Simulation summary

Al2O3 (space group R-3c, #167), α-Al2O3 structure type, shear plane (01-12), shear direction [01-1-1], other σij = 0 | r²SCAN | length of the most stretched Al–O bond at 17.5% shear strain 1.935 angstrom | length of the most stretched Al–O bond at 21% shear strain 1.954 angstrom | length of the most stretched Al–O bond at 24.5% shear strain 1.979 angstrom | length of the most stretched Al–O bond at 28% shear strain 2.030 angstrom